Computed values

Al$_{2}$GaNi$_{2}$(11$\bar{2}$0) surface in P3m1, trigonal, t$_{film}$ = 4.0 Å by DFT (LDA) -> surface energy 1.9 J/m²
HgTe in P3$_{2}$21, trigonal, mercury-site indium (In$_{\mathrm{Hg}}$), substitution level 1/12 by PET-OMAD-S (machine-learned potential) -> substitution energy -0.3 eV
Al$_{3}$Ni$_{2}$Co in P4/mmm, tetragonal by DFT-PBEsol -> density of states within about 0.2 eV of the Fermi level 0.487 states/eV per atom
YAuGe in P63mc, (11-20) surface, 8.9 Å film by DFT-PBE -> surface energy 1.2 J/m²
CrVP$_{2}$Se$_{8}$ in P1, triclinic, neutral antisite chromium on the phosphorus sublattice (Cr$_{\mathrm{P}}$), 36-atom supercell, referenced to the pure elements by rVV10 (remark: doubtful: it relaxed to a cell whose proportions differ from the given one's by over 8%) -> defect formation energy -0.7 eV
Fe2GaO4 in Fd-3m by rSCAN -> density of states within about 0.4 eV of the Fermi level 0.376 states/eV per atom, spin polarisation near the Fermi level -100 %, largest spin moment on one atom 3.919 μB
HfBa$_{4}$O$_{6}$ in R$\bar{3}$c, rhombohedral by PW91 (remark: doubtful: it includes the strain energy of another functional's geometry) -> energy of formation -3.0 eV per atom
LiBC5 in Amm2, neutral N interstitial, 28-atom cell, from the pure elements by WC (remark: doubtful: it includes the strain energy of another functional's geometry) -> defect formation energy 2.7 eV